one H2O molecule on free-standing graphene with a divacancy whose 4 rim atoms are replaced by N by HSE06-D3(BJ) on r²SCAN+rVV10 geometries (remark: r2SCAN+rVV10 missed its lab check on the few such cases measured; one such state, which may not be the lowest) → energy change on dissociative chemisorption from the free gas -0.032 eV